Compound & Space group & System & Functional & Remark & Result & lab value \\
\hline
orthorhombic Y$_2$Ni$_2$Ga & Immm, No. 71 & - & r2SCAN & - & D(E) averaged from about 0.2 eV below to about 0.2 eV above E$_F$ 0.627 states/eV per atom & - \\
Ir2Ni4GaSi & P-4m2 & As substituting for Si, 1 in 4 & PBEsol & - & lattice constant a 3.750 Å; c-axis lattice parameter 6.806 Å; average of the 12 shortest interatomic distances from the doping site 2.575 Å; change in cell volume per atom 0.652 % & - \\
tetragonal Ti$_2$AlSn & P4/mmm, No. 123 & neutral point defect Xe$_\text{i}$, 32-atom simulation cell & PBEsol & - & D(E) averaged from about 0.4 eV below to about 0.4 eV above E$_F$ 0.769 states/eV per atom & - \\
(100)-oriented tetragonal Sc$_2$Ge surface & P4/nmm, No. 129 & 10.1 Å slab & r2SCAN & - & avg. NN distance r$_{NN}$ 2.755 Å; slab thickness d between the centres of the outermost atoms 8.654 Å; shortest interatomic distance 2.662 Å & - \\
(100)-oriented monoclinic Zr$_2$CoNi surface & P2$_1$/m, No. 11 & 9.8 Å slab & rVV10 & - & D(E) averaged from about 0.2 eV below to about 0.2 eV above E$_F$ 0.936 states/eV per atom & - \\
trigonal NiAgBi$_2$ & P$\bar{3}$m1, No. 164 & - & OFR2 & - & D(E) averaged from about 0.2 eV below to about 0.2 eV above E$_F$ 0.398 states/eV per atom; average band velocity magnitude at E$_F$ 6.894 10⁵ m/s & - \\
monoclinic Sn$_6$Se$_{11}$S & Cm, No. 8 & - & r2SCAN+D3(BJ) & doubtful & average electron effective mass 0.36 mₑ & - \\
monoclinic MoZr$_2$N$_3$ & P2$_1$/m, No. 11 & - & PBEsol & - & v$_t$ (polycrystal) 4.252 km/s; Debye temperature derived from elastic moduli 632.8 K & - \\
spinel Mg$_2$GeO$_4$ & - & point defect Ag$_\text{Mg}$, 1 out of 16 & HSE06 & - & calculated largest eigenvalue gap in the neighborhood of the Fermi level 2.404 eV; calculated electronic gap between occupied and empty levels 0.995 eV; total magnetic moment per cell 1 μ_B; maximum site-projected spin moment 0.484 μ_B & Mg2GeO4 (spinel, Fd-3m): optical gap 5.1 eV (film, spectroscopic ellipsometry) \\
(11$\bar{2}$0)-oriented hexagonal MnCuGa surface & P6$_3$/mmc, No. 194 & 8.2 Å slab & r2SCAN & - & D(E) averaged from about 0.2 eV below to about 0.2 eV above E$_F$ 0.458 states/eV per atom; DOS spin polarization near E$_F$ -35.46 %; maximum site-projected spin moment 4.107 μ_B & - \\
(100)-oriented tetragonal SrMg$_2$Zn$_2$ surface & I4/mmm, No. 139 & 11.0 Å slab & r2SCAN & - & D(E) averaged from about 0.2 eV below to about 0.2 eV above E$_F$ 0.560 states/eV per atom & - \\
tetragonal Mg$_5$PtZn$_4$ & P4/mmm, No. 123 & point defect Li$_\text{Mg}$ (next to 6 Mg and 8 Zn), 1 out of 20 & PET-OMat-S (machine-learned potential) & - & substitution energy E$_{sub}$ -0.24 eV & - \\
tetragonal Mg$_4$Sc$_3$Ag & P4/mmm, No. 123 & - & SevenNet-l3i5 (machine-learned potential) & - & formation energy from the elements -0.11 eV atom⁻¹ & - \\
rhombohedral MgNi$_4$P$_2$ & R$\bar{3}$m, No. 166 & - & PBEsol+DMFT & - & maximum long-time d-shell magnetic moment in the paramagnetic phase 0.079 μ_B; largest instantaneous d-electron local moment 0.987 μ_B; quasiparticle mass renormalization 1.267 & - \\
MgV2O6 & C2/m & neutral Mg interstitial, 27-atom cell & PBEsol+U & - & total magnetic moment per cell 2.002 μ_B; maximum site-projected spin moment 1.002 μ_B & - \\
(111)-oriented AuCu3-type UAl$_3$ surface & - & 4.9 Å slab & r2SCAN & not the ground state & surface energy 1.53 J m-2 & - \\